Computed values

Crystal, Symmetry, System, Theory, Remark, Result
"initially bare Si(100), with buckled dimers (p(2×2)), then modified (added HBr: 1.7 per nm²)", -, "recoil ejection of SiBr from the surface, kick along the outward normal to the group SiBr as a whole, which has 3 Si-Si bonds to the surface and whose Si lies 2.08 Å below the highest atom, 1.18 nm² cell at 0 K", RPBE on r2SCAN geometries, the same calculation in r2SCAN missed its lab check on differences between elements' cohesive energies, frozen-atom removal energy (to take neutral SiBr far away with every atom frozen) 5.56 eV
α-Al2O3, R-3c, "Ge on Al's site, net spin 0 μB at charge -1 and 1 μB at charge -2", DD-r2SCAN, one charge is never the lowest (negative U); such values missed their lab check, "relaxation energy (charge -1, from the geometry of charge -2) 1.84 eV; Huang Rhys factor (charge -1, from the geometry of charge -2) 56; effective phonon energy (charge -1, along the -1/-2 configuration coordinate) 28 meV; relaxation energy (charge -2, from the geometry of charge -1) 2.12 eV; Huang Rhys factor (charge -2, from the geometry of charge -1) 70; effective phonon energy (charge -2, along the -1/-2 configuration coordinate) 26 meV"
clean β-Ga2O3(010) surface, -, "Cl atom (bonded to 2 Ga of the surface; one of 2 alike) of reacted Si2Cl6 (split into Cl4Si2 (on O) and 2 × Cl (on Ga)), at a coverage of 0.73/nm²", PBEsol ΔSCF on r2SCAN+rVV10 geometries, "not checked against measurements; the surface is metastable, as it has a lower form; other products may be lower", core-level Cl 2p3/2 binding-energy shift (relative to Cl bonded to Si in gaseous Si2Cl6) -1.16 eV
amorphous GaZnO_x (Ga/Zn = 1/2), -, "Zn atom (neighbours O at 1.95, 1.98 and 2.03 Å; H at 1.63 Å; nearest metal Zn at 3.07 Å; 1.63 Å from the defect) at an O vacancy holding one H (charge -1; as H on metal; the missing O was bonded to 1 Ga and 3 Zn; nearest metals Zn at 1.8 Å, Zn at 1.9 Å, Ga at 2.3 Å, Zn at 2.4 Å and Zn at 3.3 Å)", r2SCAN, "such values missed their lab check; a learned potential made the glass; metals trap two of the electrons, and in HSE06 such forms are almost never as stable as charge +1; includes a lasting rearrangement of the glass; the sign means little, as η is near 1", quadrupole coupling C_Q of ⁶⁷Zn 15.5 MHz; field-gradient asymmetry η 0.92
CH3CHCHC* → CH3CCHC* + H* on Co/Si-terminated CoSi2(110), -, -, harmonic transition-state theory on rev-vdW-DF2, this method missed its lab check on barriers, "log10 of the forward rate constant in s⁻¹ (200 °C) 8.9; log10 of the forward rate constant in s⁻¹ (300 °C) 9.6; log10 of the forward rate constant in s⁻¹ (400 °C) 10.1; log10 of the backward rate constant in s⁻¹ (300 °C, per site at unit coverages) 9.4"
N2H4* → NH2NH* + H* on Ru(0001) precovered with 2.9 PF3/nm², -, cell cross-section 1.02 nm^2, optB88-vdW//rev-vdW-DF2, the same calculation in rev-vdW-DF2 missed its lab check on clean surfaces' barriers; any barrier to entering the layer is left out, energy of the transition state relative to the gas-phase reactant -0.96 eV
amorphous InZnO_x (In/Zn = 5/1), -, "O atom (bonded to 3 In and 1 Zn; 2.87 Å from the defect) at interstitial H (charge -1; as H on metal; nearest metals In at 1.9 Å, In at 2.0 Å, In at 2.8 Å, Zn at 3.0 Å and In at 3.2 Å)", r2SCAN, "not checked against measurements; a learned potential made the glass; usually not the lowest form at this charge; includes a lasting rearrangement of the glass; without the cell's charged background, about 0.2 eV higher per unit of positive charge; with the core hole its sign may differ", initial-state O 1s binding-energy shift (relative to its element's mean in the defect-free film) 0.16 eV; initial-state O 1s binding-energy shift (relative to the same atom without the defect) -0.13 eV
cubic scandium oxide, Ia-3, "(Al_Sc + V_O) complex, charge +2, on the Sc site with 6 O at 2.08 to 2.16 Å, atom: O with 1 Al at 1.92 Å and 3 Sc at 2.07 to 2.27 Å, 1.9 Å from the defect", HSE06 ΔSCF on r2SCAN geometries, such values missed their lab check, core-level O 1s binding-energy shift (relative to the perfect crystal) 0.77 eV
"reaction of WF6 gas with 3 CH3CH(CH3)OH gas to form solid tungsten, 3 CH3C(CH3)O(g) and 6 HF(g)", -, -, ωB97M-V with measured sublimation enthalpies, this method missed its lab check, reaction enthalpy at 298 K 3.62 eV
wurtzite aluminum nitride, -, "Os_Al center, charge -1, spin 1, about C3v symmetry, nucleus: N with 4 Al at 1.86 to 1.90 Å, 4.79 Å from the atom with the most spin, mean of 6 alike", HSE06, -, isotropic ¹⁴N hyperfine coupling a 1.39 MHz; axial ¹⁴N hyperfine coupling b (A∥ = a + 2b) 0.20 MHz; quadrupole coupling eQVzz/h of ¹⁴N -0.42 MHz; field-gradient asymmetry η 0.04; net spin on the atom (in its Voronoi cell) 0.006 electrons; net s spin on the atom (in its PAW sphere) 0.001 electrons
(100) surface of Si0.5Ge0.5 in the 2×1 reconstruction with one H at each end of every dimer, -, "etch step (*Ge)2(*SiH)Ge• + Cl2(g) → (*Ge)2(*SiH)GeCl + Cl(g) (the dangling bond taking Cl from Cl2), supercell cross-section 1.22 nm²", r2SCAN+rVV10, one random arrangement of the alloy; other bonds change too; without the halogen atom's spin-orbit coupling, zero-point correction to the reaction energy (from the separated reactants to the separated products) 0.00 eV
parallel bilayer of H-WTe2 on HfS2 midway between AbC AbA and AbC BcB stacking, -, "stacking listed bottom to top, anions in uppercase, layers strained to a common in-plane lattice constant", optB86b-vdW, "not checked against measurements; rough, as the gap is nearly or fully closed; sensitive to the choice of valence shells", energy relative to AbC AbA stacking 20.89 meV per unit cell; interlayer spacing between the facing atomic planes 3.313 Å
amorphous In-Ga oxide (In:Ga = 1:2), -, "Ga atom (bonded to 5 O; 3.35 Å from the defect) at an O vacancy (charge +2; the missing O was bonded to 2 In and 1 Ga; nearest metals In at 2.2 Å, In at 2.3 Å, Ga at 2.8 Å, Ga at 3.3 Å and Ga at 3.5 Å)", r2SCAN, such values missed their lab check; a learned potential made the glass; includes a lasting rearrangement of the glass, quadrupole coupling C_Q of ⁷¹Ga 23.5 MHz; field-gradient asymmetry η 0.58
the reaction AlCpCl2* → AlCpCl* + Cl* on Al-terminated Ni2Al3(10-11), -, -, harmonic transition-state theory on r2SCAN+rVV10//rev-vdW-DF2, the same calculation in rev-vdW-DF2 missed its lab check on barriers, "log10 of the forward rate constant in s⁻¹ (200 °C) 7.6; log10 of the forward rate constant in s⁻¹ (300 °C) 8.2; log10 of the forward rate constant in s⁻¹ (400 °C) 8.6; log10 of the backward rate constant in s⁻¹ (300 °C, per site at unit coverages) 8.0; log10 of the reaction probability per collision from the gas (300 °C) 0.0"
AlOs, Pm-3m, "Sb_Al center, rich limits from the elemental reference phases or the onset of spontaneous vacancy formation, neglecting secondary compound phases", PBEsol on r2SCAN geometries, not checked against measurements, "solution energy (Os-rich, Sb from bulk Sb) 0.96 eV; solution energy (Al-rich, Sb from bulk Sb) 1.67 eV"
the aqueous cleavage of the Si-H bond of SiH2(OH)-H by OH⁻, -, "3 further explicit waters, etchant at 1 mol/L, an alternative to the lowest path found, associative path", PBE0-D3(BJ)/SMD//B3LYP-D4, this method missed its lab check, Gibbs energy barrier at 25 °C (largest rise from the reactants or any minimum reached first) 58.7 kJ/mol